1. rhombohedral Nb₃Co₂Mo₂ (R3̄m): HISS N(E) within ~0.2 eV of EF 0.612 states/eV per atom, spin polarisation of the electronic states near the Fermi level 12.06 %, highest spin moment of any atom 2.030 μ_B
2. trigonal Zr₂CuAsP (P3m1), at 10 GPa: r2SCAN+SOC N(E) within ~0.2 eV of EF 0.490 states/eV per atom
3. tetragonal Y₂Ni₄AlSi₃ (P4̄m2), ε_biax = +1.6% in the (001) plane, all other strains zero: r2SCAN (remark: doubtful) N(E) within ~0.2 eV of EF 0.503 states/eV per atom
4. tetragonal MgY₂Ni₄Sn₃ (P4̄m2): PBEsol N(E) within ~0.2 eV of EF 0.678 states/eV per atom
5. Ta4Pd (Fmmm): r2SCAN N(E) within ~0.2 eV of EF 0.987 states/eV per atom
6. tetragonal TaNi₄Al₅ (P4/mmm), (001) biaxial strain, ε = +1.5%: LDA N(E) within ~0.2 eV of EF 0.405 states/eV per atom
7. orthorhombic LuCoAl₂ (Cmcm): HSE06 N(E) within ~0.2 eV of EF 0.495 states/eV per atom
8. tetragonal Sc₂Pb (P4/nmm): LDA N(E) within ~0.2 eV of EF 0.840 states/eV per atom